First-principles data

HfN(100)/Ca2Ta2O7(100) interface
functional: r2SCAN+rVV10 with HSE06 band edges
remark: this method failed a lab check: a barrier's change between two metals on one substrate
electron barrier: 0.435 eV
hole barrier: 3.28 eV

Fm-3m CsH(100) on P63/mmc MoTe2(0001)
functional: r2SCAN+rVV10 with HSE06 band edges
valence offset (film less substrate): 0.518 eV
conduction offset (film less substrate): 2.53 eV

SrSnO3/PbZr0.75Sn0.25O3 heterojunction, strained to PrScO3 (001)
functional: a dielectric-dependent hybrid with spin–orbit coupling
hole barrier from the first layer into the second: -1.32 eV
theoretical first layer's gap: 4.33 eV
theoretical second layer's gap: 3.03 eV

PtTe2 monolayer contacted by Bi(0001)
functional: r2SCAN+rVV10
unrelaxed work of separation: 0.359 J/m²
spacing: 3.10 Å
work function of the contact: 4.16 eV
change of vacuum level on adding the sheet: 0.169 eV